Simulation summary

crystal & space group & system & method & theoretical width of the largest electronic gap close to E$_F$ [eV] & theoretical HOMO-LUMO gap [eV] \\
\hline
NaIO$_3$ & Pnma, orthorhombic & neutral O monovacancy (V$_{\mathrm{O}}$) (site 2 of 2), periodic cell with 40 atoms & GGA-PBEsol & 2.399 & 2.399 \\